Computed values

Compound	Symmetry	System	Method	Remark	Result
amorphous oxide of In and Zn in the atomic ratio 1:5	-	Zn atom (with a share of the trapped electrons; neighbours O at 1.90, 2.10 and 2.14 Å; nearest metal Zn at 2.44 Å; 2.01 Å from the defect) at an O vacancy (charge 0; the missing O was bonded to 1 In and 3 Zn; nearest metals Zn at 1.5 Å, Zn at 2.0 Å, Zn at 2.4 Å, In at 2.5 Å and Zn at 3.1 Å)	r2SCAN ΔSCF	not checked against measurements; a learned potential made the glass	Zn 2p core-level shift (CLS) from the mean Zn binding energy in the pristine film -0.03 eV
zinc-blende ZnS(110) slab bearing two intact H2S, one SH and one H for every three surface Zn atoms	-	band of the S-H stretch of weakly hydrogen-bonded SH2 bonded to Zn (the 4th highest in wavenumber of 4 such; one mode per cell), computational cell 1.2 nm² in area	DFT-PBEsol	not checked against measurements	integrated IR absorption intensity per cell, polarised along the surface normal 2.5 km/mol
pristine a-Al2O3 after substitution of S for 2.7 O/nm²	-	periodic surface cell, 1.11 nm² in area	r2SCAN+rVV10	a rebuilt layer, which a real surface needn't reach; one patch of a glass that a learned potential made	average Bader charge on added S atoms coordinated to 2 Al -1.55 e; mean S-Al bond length for added S bonded to 2 Al 2.197 Å
NbN	P-6m2	vacancy-assisted antimony migration, occupying the N lattice site, associated with a missing N atom	PBEsol on r2SCAN geometries	not checked against measurements; a structure wasn't relaxed in its final electronic state	solute–vacancy binding enthalpy at 0 K (positive when the pair is bound) 0.46 eV
RuCp2 adsorbed on AlN(0001), with three F for every four top Al atoms	-	molecularly adsorbed at 1.00 per nm²	RPBE-D3//r2SCAN+rVV10	not checked against measurements; the slab has an unscreened polarization field; a bond of the surface opens	E_slab+ads − E_slab − E_ads,free -1.67 eV
BiSbTe3	P2/m	phosphorus substitutional on antimony (PSb), ordered alloy	r2SCAN+rVV10	-	Bader charge of the P atom in charge state 0 -0.02 e
unsupported (0001) film of hexagonal (P-3m1) La2O3, 4 cation layers thick	-	2 O added as peroxide to each face per 53 Å² cell, 2×2, Miller indices referred to a 3.9 × 3.9 × 6.1 Å cell	r2SCAN+rVV10	not checked against measurements; the k-mesh can miss a band edge	IP (average of both sides) 5.41 eV; χ (mean of both faces) 1.29 eV; theoretical VBM–CBM gap (counting any surface states) 4.12 eV
α-cristobalite SiO2(101) surface with 4.9 single silanol groups per nm²	-	band of the bend of OH bonded to Ru (one mode per cell) at the reacting site after the step O-Ru(C5H5)* + H2O + H2O → O-Ru(OH)* + CpH + H2O (earlier: RuCp2 binds at O-H and loses Cp as CpH), computational cell 1.6 nm² in area	DFT-PBEsol	such values missed their lab check in r2SCAN+rVV10; the product may have lower forms	band position (harmonic approximation) 583 1/cm